crystal & symmetry & case & functional & remark & result \\
\hline
K3Ce3InSe8 & R-3m & - & r2SCAN+rVV10 & - & Ce-5d N(EF) per eV per Ce atom 0.007; Ce-4f N(EF) per eV per Ce atom 4.71; In-5s N(EF) per eV per In atom 0.001; In-5p N(EF) per eV per In atom 0.001; Se-4p N(EF) per eV per Se atom 0.004 \\
Ni6Ca3SiB2 & R-3m & - & r²SCAN & - & principal component of the electric field gradient at the nickel site -1.57 ×10²¹ V/m²; quadrupole asymmetry parameter for nickel 0.66; Ni quadrupolar coupling constant CQ (absolute value) 6.14 MHz; highest nuclear quadrupole resonance frequency of nickel 3.28 MHz; principal component of the electric field gradient at the silicon site 1.37 ×10²¹ V/m²; quadrupole asymmetry parameter for silicon 0.00 \\
VTiAgO5 & C2/c & - & r²SCAN & - & distance to the convex hull 27 meV per atom; cohesive energy 5.68 eV per atom; calculated density 4.73 g/cm³ \\
V2HgO2F8 & P-1 & - & r2SCAN+rVV10 & - & V–O nearest-neighbor distance 1.55 Å; V–F nearest-neighbor distance 1.80 Å; Hg–F nearest-neighbor distance 2.20 Å \\
YZrIrO6 & P-31c & - & r2SCAN shifted to the HSE06 gap & - & theoretical absorption threshold measured from the band-gap energy 0.01 eV; energy at which direct absorption first reaches 10 per micrometre 1.61 eV; direct absorption coefficient at 589 nm 15 per μm; ideal solar cell efficiency for a 0.5 μm thick absorber with direct absorption only 29.6 % \\
LTON & P1 & - & r2SCAN shifted to the HSE06 gap & - & theoretical absorption threshold measured from the band-gap energy 0.56 eV; energy at which direct absorption first reaches 10 per micrometre 2.81 eV; direct absorption coefficient at 589 nm 2.9 per μm; ideal solar cell efficiency for a 0.5 μm thick absorber with direct absorption only 15.1 % \\
lead pyroantimonate & Fd-3m & - & r²SCAN & - & DOS(EF) 0.37 per eV per atom \\
CuRuCa & Imma & - & r²SCAN & - & spectral reflectance R(λ) at 450 nm 59 %; spectral reflectance R(λ) at 550 nm 59 %; spectral reflectance R(λ) at 633 nm 60 %; spectral reflectance R(λ) at 650 nm 61 % \\
C10H13ClN3O3P & P-1 & - & r2SCAN+rVV10 & - & C–Cl nearest-neighbor distance 1.73 Å \\
cesium strontium trifluoride & R-3c & - & r2SCAN shifted to the HSE06 gap & - & energy at which direct absorption first reaches 1 per micrometre 8.53 eV; theoretical absorption threshold measured from the band-gap energy 0.05 eV; energy at which direct absorption first reaches 10 per micrometre 9.45 eV; direct absorption coefficient at 589 nm 0.00 per μm; ideal solar cell efficiency for a 0.5 μm thick absorber with direct absorption only 0.0 % \\
WCaON2 & Pmc2_1 & - & r²SCAN & - & effective mass of electrons 1.70 m₀ \\
Mg2Rh3Ga & P-3m1 & - & r²SCAN & - & Rh-4d N(EF) per eV per Rh atom 0.46; Ga-4s N(EF) per eV per Ga atom 0.041; Ga-4p N(EF) per eV per Ga atom 0.28 \\
Nb2CaS4 & Pbcm & - & r²SCAN & - & ratio of bulk modulus to shear modulus 1.85; longitudinal wave speed cL 5.97 km/s; transverse acoustic velocity 3.34 km/s; mean sound velocity vm 3.72 km/s; Debye temperature TD 408 K; minimum lattice contribution to the thermal conductivity 0.95 W/(m·K) \\
CaN2I2 & C2/m & - & r2SCAN+rVV10 & - & N quadrupolar coupling constant CQ (absolute value) 5.69 MHz; highest nuclear quadrupole resonance frequency of nitrogen 4.27 MHz; principal component of the electric field gradient at the iodine site -1.80 ×10²¹ V/m²; quadrupole asymmetry parameter for iodine 0.05; I quadrupolar coupling constant CQ (absolute value) 29.9 MHz; highest nuclear quadrupole resonance frequency of iodine 8.97 MHz \\
Cu3LaCa & Cmcm & - & r²SCAN & - & mean Ca Bader volume 16.3 Å^3; mean La Bader volume 23.1 Å^3; mean Cu Bader volume 23.4 Å^3 \\
Ca8Au3As2 & Cmmm & - & r²SCAN & - & Ca-3d N(EF) per eV per Ca atom 0.40; Au-5d N(EF) per eV per Au atom 0.033; As-4s N(EF) per eV per As atom 0.006; As-4p N(EF) per eV per As atom 0.14 \\
Ir9CrNb2 & P4/mmm & - & r²SCAN & - & magnitude of ms(Cr) with SOC 2.44 Bohr magnetons; total spin moment (SOC included) 1.57 μB per formula unit \\
Ca2SrBaTe4 & P2/m & - & r2SCAN+rVV10 & - & number of 5p electrons per barium atom in filled states 6.0; occupied Ba 5p band center relative to the valence band maximum -12.68 eV; number of 5s electrons per tellurium atom in filled states 1.8; occupied Te 5s band center relative to the valence band maximum -9.80 eV; number of 5p electrons per tellurium atom in filled states 5.4; occupied Te 5p band center relative to the valence band maximum -1.41 eV \\
MgCa2Cl6 & C2/m & - & r2SCAN+rVV10 & - & Mg–Cl nearest-neighbor distance 2.48 Å; Ca–Cl nearest-neighbor distance 2.71 Å \\
NpLaO2Cl2 & P4mm & - & r2SCAN+U & - & formation energy -3.36 eV per atom \\
Hf3CoNi2 & P4/mmm & - & r²SCAN & - & theoretical SOC-corrected band gap 0.00 eV \\
InHfRu2 & Fm-3m & - & r²SCAN & metallic, and in good metals electrons carry most of the heat & electronic contribution to the thermal conductivity at 300 K (Wiedemann–Franz law) 25 W/(m·K); ratio of bulk modulus to shear modulus 2.30; longitudinal wave speed cL 5.03 km/s; transverse acoustic velocity 2.64 km/s; mean sound velocity vm 2.96 km/s; Debye temperature TD 345 K; minimum lattice contribution to the thermal conductivity 0.88 W/(m·K) \\
Cu4Au3Zn4 & Immm & - & r²SCAN & - & mean net atomic charge of Cu from Bader analysis 0.03 e; mean net atomic charge of Au from Bader analysis -0.60 e; mean net atomic charge of Zn from Bader analysis 0.42 e \\
C22H26Br2CuN2O4 & P-1 & - & r2SCAN+rVV10 shifted to the HSE06 gap & - & refractive index (589 nm, 43° from c) 1.54; refractive index for 589 nm light polarised at an angle of 9° to the b-axis 1.87; n(589 nm) at 43° from the a axis 2.00 \\
SnPt2Ca2 & Immm & - & r²SCAN & - & CIE 1976 lightness 74; redness (a*) 1; b* (CIELAB color) 6; C* value in CIELAB color space 6 \\
NpY2Na3S6 & C2/m & - & r²SCAN & - & distance to the convex hull 2 meV per atom; cohesive energy 4.87 eV per atom; calculated density 4.04 g/cm³; SOC-corrected formation energy -2.055 eV per atom \\
Co6La12Sr & Im-3 & - & r²SCAN & - & formation energy 0.03 eV per atom \\
ScTa6Sn6 & P6/mmm & 119Sn Mössbauer spectrum & r²SCAN & - & average Mössbauer isomer shift (IS) referenced to CaSnO3 or SnO2 1.70 mm/s \\
C17H14ClNO5 & P-1 & - & r2SCAN+rVV10 & - & H–N nearest-neighbor distance 1.03 Å; C–H nearest-neighbor distance 1.08 Å; C–O nearest-neighbor distance 1.21 Å; shortest C–C distance 1.33 Å; C–Cl nearest-neighbor distance 1.74 Å \\
HgVSe2 & P63/mmc & - & r2SCAN+rVV10 & - & mean atomic volume 22.4 Å³/atom \\
TlCaF5 & C2/c & - & r²SCAN & - & formation energy -2.90 eV per atom \\
Zn5CuFe4 & P4/mmm & - & r²SCAN & - & rigidity modulus 52.8 GPa; E 140 GPa; Poisson's ratio ν 0.33; calculated density 8.15 g/cm³; hydrostatic bulk modulus 135 GPa; universal anisotropic index 4.8 \\